Computed values

Formula & Space group & System & Method & Remark & E_surf [J m-2] \\
\hline
(100) Cu2SiSe3 surface & Cmc21, No. 36 & 5.7 Å film & vdW-DF3-opt1 & doubtful: it includes the strain energy of another functional's geometry & 0.35 \\
(110) RuTaHf2 surface & P4/mmm, No. 123 & 4.5 Å film & DFT-PBEsol & - & 2.05 \\
(10-10) HfMgAs2 surface & R-3m, No. 166 & 4.4 Å film & DFT-PBEsol & - & 1.02 \\
(101) Ti2HfSi2 surface & P4/mbm, No. 127 & 10.5 Å film & DFT-PBEsol & - & 2.55 \\
(110) Ga4PtY surface & Cmcm, No. 63 & 12.2 Å film & optB88-vdW & doubtful: it includes the strain energy of another functional's geometry & 1.17 \\
(010) NbTaO5 surface & P21/m, No. 11 & 9.6 Å film & DFT-r2SCAN & - & 0.88 \\
(110) RhTa2Zr2 surface & I4/mmm, No. 139 & 9.4 Å film & BEEF-vdW & doubtful: it includes the strain energy of another functional's geometry & 2.06 \\
(0001) Ni9Ti2Zr surface & R-3m, No. 166 & 18.7 Å film & EAM (force field) & - & 1.76 \\
SrSn2Se3 & Pmc21 & (010) surface, 11.0 Å film & DFT-HSE06 & - & 0.24 \\
RuPtNi3Al5 & P4mm & (110) surface, 8.4 Å film & DFT-HSE06 & doubtful: it includes the strain energy of another functional's geometry & 1.76 \\
(111) RhCa8 surface & Fm-3m, No. 225 & 6.4 Å film & DFT-r2SCAN & - & 0.42 \\
(100) Pb3SeTe2 surface & Pmmn, No. 59 & 4.5 Å film & DFT-PBEsol & - & 0.26 \\
AuAg3 & C2/m & (010) surface, 5.7 Å film & EAM (force field) & - & 1.11 \\
(11-20) LaNa3Cl6 surface & R-3, No. 148 & 14.0 Å film & r2SCAN+D3(BJ) & - & 0.39 \\
(11-20) TlKO2 surface & R-3m, No. 166 & 6.9 Å film & LAK & doubtful: it includes the strain energy of another functional's geometry & 0.67 \\
(010) GdO2 surface & C2/m, No. 12 & 3.9 Å film & DFT-PBEsol & - & 1.11 \\
(101) InPt2Sc3 surface & P4/mmm, No. 123 & 9.4 Å film & DFT-HSE06 & doubtful: it includes the strain energy of another functional's geometry & 1.54 \\
(110) AlAuTa2 surface & P4/mmm, No. 123 & 4.0 Å film & BEEF-vdW & - & 1.96 \\
(110) CuPdTiHf surface & P4mm, No. 99 & 9.1 Å film & DFT (LDA) & doubtful: it includes the strain energy of another functional's geometry & 1.97 \\
(11-20) Al2ScYN4 surface & R3m, No. 160 & 4.7 Å film & DFT-HSE06 & - & 2.37 \\
(11-20) MoW3Ta3 surface & R3m, No. 160 & 9.0 Å film & DFT-PBEsol & - & 3.12 \\
(100) FeTi4 surface & I4/m, No. 87 & 10.6 Å film & DFT (LDA) & doubtful: it includes the strain energy of another functional's geometry & 2.46 \\
(311) L12 Ir3Ta surface & Pm-3m, No. 221 & 4.7 Å film & DFT-HSE06 & doubtful: it includes the strain energy of another functional's geometry & 3.55 \\
Y2TeS & R3m & (11-20) surface, 7.9 Å film & WC & doubtful: it includes the strain energy of another functional's geometry & 1.07 \\
(10-11) kagome iron germanide surface & - & 7.7 Å film & HSE12s & doubtful: it includes the strain energy of another functional's geometry & 1.75 \\
(110) RhNb5Ta4 surface & P4/mmm, No. 123 & 9.2 Å film & DFT-PBEsol & - & 2.49 \\
Po & Pm-3m & (110) surface, 11.7 Å film & SOGGA & doubtful: it includes the strain energy of another functional's geometry & 0.37 \\
Ta2WAl & P4/mmm & (110) surface, 9.4 Å film & PET-MAD-S 1.6 (machine-learned potential) & - & 2.48 \\
(11-20) In2CaGe2 surface & P-3m1, No. 164 & 8.9 Å film & PET-OMat-S (machine-learned potential) & - & 0.56 \\
(100) Co3Nb surface & Pmmn, No. 59 & 8.2 Å film & DFT-r2SCAN & doubtful: it includes the strain energy of another functional's geometry & 2.27 \\
(100) Zn3Se2Te surface & I-4m2, No. 119 & 4.1 Å film & DFT-HSE06 & - & 0.24 \\
GaAl3P2Sb2 & Cm & (010) surface, 6.2 Å film & DFT-PBEsol & - & 0.73 \\